{"compound": "melt-quenched amorphous InGaZnO4 (quench rate 3 K/ps)", "system": "Ga atom (neighbours O at 1.82, 1.85 and 1.94 Å; nearest metal Zn at 2.84 Å; 1.83 Å from the defect) with the most spin in its sphere at an O vacancy holding one H (charge 0; as H on metal; the missing O was bonded to 1 In, 1 Ga and 2 Zn; nearest metals Ga at 1.8 Å, Zn at 2.1 Å, In at 2.4 Å, Zn at 2.5 Å and Ga at 3.5 Å)", "method": "LAK on r2SCAN geometries", "remark": "a learned potential made the glass; it may ionize in a larger cell; this form is never the stable one in HSE06", "integrated s spin density within the atom's PAW sphere [electrons]": 0.084, "on-site p spin magnetisation within the PAW radius [electrons]": 0.094, "d-orbital spin population in the atom's PAW sphere [electrons]": 0.011}